formula, case, functional, remark, result
"HfO2:Ba (Pca2₁, 6.25% cation-site substitution, 3.12% of O sites vacant for charge balance)", "(111) film, 0% biaxial strain, Hf30Ba2O62 SQS cell, single domain, axis 1 = long axis, axis 3 ∥ P (fluorite reference)", GGA-PBEsol, not checked against measurements, "out-of-plane d33,f of a substrate-clamped film -4.17 pm/V"
polar orthorhombic (Pca21) ZrO2 with La on 9.38% of the cation sites and V on 9.38% of the cation sites, "stress-free, one quasi-random Zr26La3V3O64 cell, single domain, axis 1 the long one and 3 along the polarization as counted from fluorite", r²SCAN+rVV10, not checked against measurements; the polar phase is strongly distorted, "clamped-film piezoelectric coefficient d33,f along c -6.93 pm/V"
"Pca2_1 Hf0.5Zr0.5O2:(Gd,Ti) with 6.25% Gd and 3.12% Ti on the cation sublattice and 1.56% charge-compensating V_O on the O sublattice", "unstressed, one Zr15Hf14Gd2TiO63 special quasi-random structure, single-domain, long axis labelled 1, positive 3 along the polarization relative to the fluorite parent phase", GGA-PBEsol, not checked against measurements; functionals disagree widely, "clamped-film piezoelectric coefficient d33,f along c -3.17 pm/V"
wurtzite Zn0.67Mg0.33O with scandium substituted on 8.33% of cation sites and a compensating cation-vacancy concentration of 4.17% of cation sites, "zero stress, one Zn26Mg16Sc4O48 special quasirandom structure (SQS), single-domain", GGA-PBEsol, the same calculation in r2SCAN+rVV10 missed its lab check; functionals disagree widely, "clamped-film piezoelectric coefficient d33,f along c 18.30 pm/V"
wurtzite ZnO doped with 8.33% Cd on the cation sites, "(0001) layer biaxially strained by +2%, one quasi-random Zn44Cd4O48 structure, one polar domain", GGA-PBEsol, "the same calculation in r2SCAN+rVV10 missed its lab check; the gap is narrow, which makes responses unsure", "out-of-plane d33,f of a substrate-clamped film 9.42 pm/V"
"aluminum-substituted ZrO2 in the ferroelectric o-phase (Pca21) with a cation doping level of 12.5%, a compensating vacancy concentration of 3.12% of O sites and sequential dopant filling of adjacent (001) cation layers", "stress-free Zr28Al4O62 cell, monodomain, 1 = long axis, 3 = polarization direction with fluorite as the nonpolar reference", r²SCAN+rVV10, not checked against measurements; the polar phase is strongly distorted, "clamped-film piezoelectric coefficient d33,f along c -2.93 pm/V"
polar orthorhombic (Pca21) HfO2 with Al on 6.25% of the cation sites and Mo on 3.12% of the cation sites, "stress-free, one quasi-random Hf29Al2MoO64 cell, single domain, axis 1 the long one and 3 along the polarization as counted from fluorite", HSE, not checked against measurements, "clamped-film piezoelectric coefficient d33,f along c -4.98 pm/V"
"HfO2:(Al,Mo) in the polar Pca2₁ phase, on 12.5% and 6.25% of cation sites respectively", "unstressed, one Hf26Al4Mo2O64 special quasi-random structure, single-domain, long axis labelled 1, positive 3 along the polarization relative to the fluorite parent phase", DFT-LDA, not checked against measurements, "clamped-film piezoelectric coefficient d33,f along c -5.81 pm/V"